Simulation summary

crystal, space group, method, enthalpy of mixing ΔH_mix from the P2/m end members ZrGe₃O₈ and ZrSi₃O₈ [meV atom⁻¹]
ZrSiGe₂O₈, P2/m, MACE-MPA-0 (machine-learned potential), 6.556